* zinc-blende ZnS, Zr on the Zn site: DD-RSH-CAM shortest Zr–S bond length, q = +2 2.41 angstrom, Δr(Zr) from the lattice site, q = +2 0.08 angstrom, shortest Zr–S bond length, q = +1 2.46 angstrom, Δr(Zr) from the lattice site, q = +1 0.06 angstrom, shortest Zr–S bond length, q = 0 2.49 angstrom, Δr(Zr) from the lattice site, q = 0 0.00 angstrom